Crystal & Case & Functional & Remark & Energy relative to the polar o-phase (Pca2_1) film [meV per formula unit] \\
\hline
tetragonal (P42/nmc) phase of HfO₂ doped with Ba on 3.12% of cation sites, with 1.56% of the O sites vacant for charge compensation & clamped to the polar phase's (001) plane at +2% biaxial strain, in its own lowest orientation, one quasi-random Hf31BaO63 cell & r2SCAN+rVV10 & this method missed its lab check; the tetragonal cell is distorted, and is tetragonal only on average & 76.2 \\
Hf₀.₅Zr₀.₅O₂ with the monoclinic P21/c structure, Ga acceptors on 6.25% of the cation sublattice, O-site vacancies (1.56%) providing charge compensation & clamped to the polar phase's (001) plane at -1% biaxial strain, in its own lowest orientation, one quasi-random Hf15Zr15Ga2O63 cell & r2SCAN & not checked against measurements & -38.8 \\
polar orthorhombic (Pca21) ZrO₂ with Ca on 3.12% of the cation sites and compensating vacancies on 1.56% of the O sites & clamped to the polar phase's (001) plane at +2% biaxial strain, in its own lowest orientation, one quasi-random Zr31CaO63 cell & r2SCAN & not checked against measurements & -14.2 \\
polar orthorhombic (Pca21) Hf₀.₅Zr₀.₅O₂ with Y on 6.25% of the cation sites and compensating vacancies on 1.56% of the O sites & clamped to the polar phase's (001) plane at -1% biaxial strain, in its own lowest orientation, one quasi-random Hf15Zr15Y2O63 cell & HSE06 on r2SCAN+rVV10 geometries & not checked against measurements & 0.0 \\